Calculated properties

[r2SCAN] Au2InSb [#166]: ε2^inter(3 eV) = 7.4, ε2^inter(5 eV) = 3.5